DFT results

Sc,Mo-codoped polar orthorhombic HfO$_{2}$ (Pca2₁) with 12.5% Sc and 6.25% Mo on the cation sites, cell and ions relaxed to zero stress, single Hf$_{26}$Sc$_{4}$Mo$_{2}$O$_{64}$ SQS cell / HSE06 on r2SCAN+rVV10 geometries (remark: not checked against measurements) / theoretical band gap (counting any defect levels): 2.95 eV
polar orthorhombic (Pca21) HfO$_{2}$ with S on 6.25% of the anion sites, σ = 0, Hf$_{32}$O$_{60}$S$_{4}$ supercell / r2SCAN+rVV10 (remark: not checked against measurements) / theoretical band gap (counting any defect levels): 3.19 eV
wz-ZnO with a cation-site Mn concentration of 25%, fully relaxed, one Zn$_{36}$Mn$_{12}$O$_{48}$ SQS, uniform switching through the layered hexagonal (P6_3/mmc) structure / HSE06 on r2SCAN+rVV10 geometries (remark: an electronic state is unsure; a structure has almost no gap, so the k-mesh may be too coarse) / theoretical band gap (at the transition state): 0.94 eV
Hf-doped layered hexagonal AlN with charge-compensating cation vacancies (Hf on 6.25%, vacancies on 2.08% of cation sites), layers held flat, on a wurtzite-phase (0001) template at +2% epitaxial strain, single quasirandom Al$_{44}$Hf$_{3}$N$_{48}$ supercell / HSE06 on r2SCAN+rVV10 geometries (remark: this method missed its lab check) / theoretical band gap (counting any defect levels): 3.98 eV
HfO$_{2}$ (polar orthorhombic Pca2₁) doped with Sc on 6.25% of the cation sublattice and charge-balanced by vacancies on 1.56% of O sites, (111)-oriented film at +3% biaxial strain, single Hf$_{30}$Sc$_{2}$O$_{63}$ special quasirandom structure, lowest unconstrained polarization-switching path found for 32 formula units / HSE06 on r2SCAN+rVV10 geometries (remark: the saddle is unconfirmed) / theoretical band gap (at the transition state): 5.55 eV
(111) superlattice composed of the perovskites SrZrO$_{3}$ and BaZrO$_{3}$, 3/1 cation-layer sequence, zero stress, sp. gr. P21 / PBEsol (remark: not checked against measurements) / theoretical band gap: 3.64 eV
antipolar Pbca-ZrO$_{2}$ with 12.5% of the host cations replaced by yttrium and 6.25% by tungsten, cell and ions relaxed to zero stress, single Zr$_{26}$Y$_{4}$W$_{2}$O$_{64}$ SQS cell / LDA (remark: not checked against measurements) / theoretical band gap (counting any defect levels): 2.40 eV
polar orthorhombic HfO$_{2}$ (space group Pca2_1) with 3.12% of the cations replaced by La and 1.56% of the anions replaced by H, stress-free, single Hf$_{31}$LaO$_{63}$H special quasirandom structure, collective polarization reversal through the nonpolar tetragonal intermediate / HSE06 on r2SCAN+rVV10 geometries / theoretical band gap (at the transition state): 5.99 eV
monoclinic ZrO$_{2}$ (P21/c) alloyed with Ca and Nb at 3.12% and 6.25% of the metal sites, respectively, cell and ions relaxed to zero stress, single Zr$_{29}$Nb$_{2}$CaO$_{64}$ SQS cell / HSE06 on r2SCAN+rVV10 geometries (remark: not checked against measurements) / theoretical band gap (counting any defect levels): 4.63 eV
Si-doped layered hexagonal Al$_{0.75}$Sc$_{0.25}$N with charge-compensating cation vacancies (Si on 6.25%, vacancies on 2.08% of cation sites), layers held flat, on a wurtzite-phase (0001) template at 0% epitaxial strain, single quasirandom Al$_{32}$Sc$_{12}$Si$_{3}$N$_{48}$ supercell / HSE06 on r2SCAN+rVV10 geometries (remark: this method missed its lab check) / theoretical band gap (counting any defect levels): 3.04 eV
polar orthorhombic (Pca21) ZrO2 with Ce on 6.25% of the cation sites, (001) film at +2% biaxial strain, one quasi-random Zr30Ce2O64 cell, lowest unconstrained path found for polarization reversal in 32 formula units / HSE06 on r2SCAN+rVV10 geometries / theoretical band gap (at the transition state): 3.93 eV
antipolar Pbca phase of Hf$_{0.5}$Zr$_{0.5}$O$_{2}$ with Al substituted on 12.5% of the cation sites and 3.12% of the O sites vacant for charge compensation, epitaxially strained to the (001) plane of the polar phase at 0% biaxial strain, in its own lowest-energy orientation, single Hf$_{14}$Zr$_{14}$Al$_{4}$O$_{62}$ SQS / PBEsol (remark: not checked against measurements) / theoretical band gap (counting any defect levels): 3.76 eV
tetragonal polymorph of Hf$_{0.5}$Zr$_{0.5}$O$_{2}$ (P42/nmc) with 6.25% of its cation sites taken by Y and 6.25% by Ta, epitaxially strained to the (001) plane of the polar phase at 0% biaxial strain, in its own lowest-energy orientation, single Hf$_{14}$Zr$_{14}$Y$_{2}$Ta$_{2}$O$_{64}$ SQS / PBEsol (remark: not checked against measurements) / theoretical band gap (counting any defect levels): 3.91 eV
rocksalt-structured ZnO with 8.33% of its cation sites taken by Li and 8.33% by B, cell and ions relaxed to zero stress, single Zn$_{40}$Li$_{4}$B$_{4}$O$_{48}$ SQS cell / HSE06 on r2SCAN+rVV10 geometries (remark: this method missed its lab check) / theoretical band gap (counting any defect levels): 3.07 eV
zinc-blende Al$_{0.75}$Sc$_{0.25}$N co-doped with 2.08% Ca on the cation sublattice and 2.08% O on the anion sublattice, cell and ions relaxed to zero stress, single Al$_{35}$Sc$_{12}$CaN$_{47}$O SQS cell / HSE06 on r2SCAN+rVV10 geometries (remark: this method missed its lab check) / theoretical band gap (counting any defect levels): 3.72 eV
titanium-doped wurtzite Zn$_{0.67}$Mg$_{0.33}$O (4.17% of the cation sites) with 4.17% compensating cation vacancies, fully relaxed, one Zn$_{28}$Mg$_{16}$Ti$_{2}$O$_{48}$ SQS, uniform switching through the layered hexagonal (P6_3/mmc) structure / HSE06 on r2SCAN+rVV10 geometries / theoretical band gap (at the transition state): 3.60 eV
wurtzite AlN with Ca on 8.33% of the cation sites and Hf on 8.33% of the cation sites, (0001) film at -2% biaxial strain, one quasi-random Al40Ca4Hf4N48 cell, lowest unconstrained path found for polarization reversal in 48 formula units / HSE06 on r2SCAN+rVV10 geometries / theoretical band gap (at the transition state): 4.07 eV
Zn/W co-substituted wurtzite AlN with cation-site fractions of 12.5% Zn and 4.17% W, σ = 0, Al$_{40}$Zn$_{6}$W$_{2}$N$_{48}$ SQS (one configuration), lowest path found for P reversal of 48 f.u., no constraint on the path / HSE06 on r2SCAN+rVV10 geometries / theoretical band gap (at the transition state): 1.88 eV
single-layer α-In$_{2}$Se$_{3}$-structured Al$_{2}$SeTe$_{2}$ with atomic planes Te/Al/Se/Al/Te from the bottom up, initialized polar with the tetrahedrally coordinated metal underneath the octahedrally coordinated one, then relaxed / HSE06 on r2SCAN+rVV10 geometries (remark: not checked against measurements) / theoretical band gap: 1.74 eV
Zn/Ti co-substituted wurtzite AlN with cation-site fractions of 16.7% Zn and 16.7% Ti, (0001)-oriented film at 0% biaxial strain, single Al$_{32}$Zn$_{8}$Ti$_{8}$N$_{48}$ special quasirandom structure, lowest unconstrained polarization-switching path found for 48 formula units / HSE06 on r2SCAN+rVV10 geometries / theoretical band gap (at the transition state): 2.33 eV
zb-ZnO with 4.17% of the cations replaced by Li and 2.08% of the O sites left vacant for charge compensation, cell and ions relaxed to zero stress, single Zn$_{46}$Li$_{2}$O$_{47}$ SQS cell / HSE06 on r2SCAN+rVV10 geometries (remark: this method missed its lab check) / theoretical band gap (counting any defect levels): 2.41 eV
antipolar orthorhombic (Pbca) ZrO2 with Ge on 6.25% of the cation sites and Ce on 6.25% of the cation sites, stress-free, one quasi-random Zr28Ge2Ce2O64 cell / HSE06 on r2SCAN+rVV10 geometries (remark: not checked against measurements) / theoretical band gap (counting any defect levels): 3.83 eV
wz-Zn$_{0.67}$Mg$_{0.33}$O alloyed with Se at an anion fraction of 8.33%, fully relaxed, one Zn$_{32}$Mg$_{16}$O$_{44}$Se$_{4}$ SQS, uniform switching through the layered hexagonal (P6_3/mmc) structure / HSE06 on r2SCAN+rVV10 geometries / theoretical band gap (at the transition state): 2.71 eV
co-substituted orthorhombic Hf$_{0.5}$Zr$_{0.5}$O$_{2}$ (space group Pbcn, No. 60) with 12.5% Ta occupancy of the cation sites and 6.25% N occupancy of the anion sites, cell and ions relaxed to zero stress, single Hf$_{14}$Zr$_{14}$Ta$_{4}$O$_{60}$N$_{4}$ SQS cell / r2SCAN+rVV10 (remark: not checked against measurements) / theoretical band gap (counting any defect levels): 4.00 eV